Simulation summary

r²SCAN run on Y₂NbIr₄Si₃ in P4̄m2, Al atom occupying a Si lattice site (Al_Si) (5-fold site), 1 in every 12 substituted finished: substitution energy E_sub = 0.62 eV
PET-MAD-S 1.6 (machine-learned potential) run on Au₁₂Ag₃Ga in P4/mmm, neutral Au-on-Ag antisite (Au_Ag) (site 1 of 2), 32-atom simulation cell, with respect to the elemental phases finished: formation enthalpy = 0.13 eV
GGA-PBEsol run on Rb₂MgCdF₆ in Fm3̄m, (110) surface plane, 9.0-Å-thick slab finished: specific surface energy = 0.81 J/m^2
r2SCAN+rVV10 run on Sb2Se in P-3m1, neutral B interstitial, 36-atom cell, Sb-rich (remark: doubtful: it includes the strain energy of another functional's geometry) finished: formation enthalpy = 2.30 eV